| Compound | Symmetry | Case | Theory | Ionization potential [eV] |
|---|---|---|---|---|
| Ti2SeS | Imm2 | (100) face, 6.6 Å thin film | rVV10 | 4.06 |
| SrSO3 | P21/m | (010) surface, 15.7 Å film | vdW-DF2 | 6.30 |
| TiSnS4 | - | (110)-oriented film, roughly 8 angstroms thick, using the ordered phase's crystallographic axes | DFT-PBEsol | 6.09 |
| CsO3Cl | Pmn21 | (100) face, 16.4 Å thin film | DFT-PBE | 6.29 |